formula & space group & case & method & outer atoms move out from slab middle (Ge) [Å] \\
\hline
Ca$_{3}$Ge$_{2}$As$_{4}$ & P2$_{1}$/c, no. 14 & (10$\bar{1}$) surface, top layer Ge, then Ge and CaAs$_{2}$ & r2SCAN & -0.64 \\